formula; case; theory; net QTAIM charge on the adsorbate [e]; work-function difference between the surface with and without the adsorbate [eV]; harmonic ν_max of the adsorbate [cm^-1]
CH3 on Rh(211) in the presence of preadsorbed EtCp (1.7 ligands/nm²); slab cell with a surface area of 1.78 nm²; rev-vdW-DF2; -0.22; -0.05; 3001